{"formula": "SrAg2SiS4", "sg": "I222, no. 23", "xc": "r2SCAN", "average partial charge on silver by Bader partitioning [e]": 0.40, "average partial charge on strontium by Bader partitioning [e]": 1.60, "average partial charge on silicon by Bader partitioning [e]": 2.69, "average partial charge on sulfur by Bader partitioning [e]": -1.27}
{"formula": "Ti6PtBi", "sg": "Pm-3, no. 200", "xc": "r2SCAN", "average partial charge on titanium by Bader partitioning [e]": 0.74, "average partial charge on platinum by Bader partitioning [e]": -2.84, "average partial charge on bismuth by Bader partitioning [e]": -1.59}
{"formula": "ZrPtGa", "sg": "P-62m", "xc": "r2SCAN", "average partial charge on zirconium by Bader partitioning [e]": 1.77, "average partial charge on platinum by Bader partitioning [e]": -1.91, "average partial charge on gallium by Bader partitioning [e]": 0.13}
{"formula": "Mg2SnBr6", "sg": "P-31m, no. 162", "xc": "r2SCAN+rVV10", "average partial charge on magnesium by Bader partitioning [e]": 1.71, "average partial charge on tin by Bader partitioning [e]": 1.18, "average partial charge on bromine by Bader partitioning [e]": -0.77}